1. dinickel germanide (P6$_{3}$/mmc), -1% biaxial strain in the (11-20) plane: PBEsol mean density of states in a window of roughly ±0.2 eV centred on E$_{F}$ 0.596 states/eV per atom, elastic strain energy 1.901 meV per atom, mean in-plane stress σ$_{∥}$ (positive = tensile) -2.785 GPa